DFT results

| crystal | theory | result |
|---|---|---|
| tetragonal AgGaS2(101)/cubic Si(111) interface, coincidence cell 2 | r2SCAN+rVV10 | shortest film–substrate distance 2.23 Å |
| β-WP2(021)/orthorhombic PdS2(001) interface | r2SCAN+rVV10 | shortest film–substrate distance 2.78 Å; interfacial dipole 0.585 eV |
| hexagonal Ru7B3(0001)/hexagonal Si3N4(0001) interface | r2SCAN+rVV10 | shortest film–substrate distance 2.05 Å; interfacial dipole -0.428 eV |
| fcc Au(111)/rhombohedral CuGaO2(11-20) interface, coincidence cell 3 | r2SCAN+rVV10 | shortest film–substrate distance 2.50 Å; interfacial dipole 0.626 eV |
| trigonal Ag2F(10-10)/anti-Ruddlesden-Popper Ca4P2O(001) interface | r2SCAN+rVV10 | shortest film–substrate distance 2.16 Å; interfacial dipole 1.22 eV |
| cubic CsPbF3(100)/cubic Si(111) interface, coincidence cell 3 | r2SCAN+rVV10 | shortest film–substrate distance 1.68 Å |
| A15 Cr3Si(111)/hexagonal AlN(0001)A interface | r2SCAN+rVV10 | shortest film–substrate distance 1.90 Å; interfacial dipole 1.31 eV |
| orthorhombic TiGe2(001)/trigonal SiO2(01-11) interface | r2SCAN+rVV10 | shortest film–substrate distance 1.85 Å; interfacial dipole -0.563 eV |
| bcc Ta(110)/hexagonal BeO(11-20) interface | r2SCAN+rVV10 | shortest film–substrate distance 2.21 Å; interfacial dipole 1.49 eV |
| cubic TiN(100)/cubic CsF(100) interface | r2SCAN+rVV10 | shortest film–substrate distance 2.37 Å; interfacial dipole 3.03 eV |
| monoclinic Ni3Sn4(100)/tetragonal AgGaS2(110) interface | r2SCAN+rVV10 | shortest film–substrate distance 2.10 Å; interfacial dipole -1.14 eV |
| fcc Al(110)/tetragonal CaMoO4(112) interface | r2SCAN+rVV10 | shortest film–substrate distance 1.82 Å; interfacial dipole 0.123 eV |
| δ-Ni2Si(101)/tetragonal Ba4As2O(110) interface | r2SCAN+rVV10 | shortest film–substrate distance 2.33 Å; interfacial dipole 3.19 eV |
| P42/mnm TaO2(100) on I41/a CaZnF4(112) | r2SCAN+rVV10 | shortest film–substrate distance 1.86 Å; interfacial dipole 0.947 eV |
| Pbcn V2C(110) on Fd-3m Ge(110) | r2SCAN+rVV10 | shortest film–substrate distance 2.47 Å; interfacial dipole -0.812 eV |
| orthorhombic FeAl6(001)/rock-salt LiH(100) interface | r2SCAN+rVV10 | shortest film–substrate distance 1.74 Å; interfacial dipole 1.66 eV |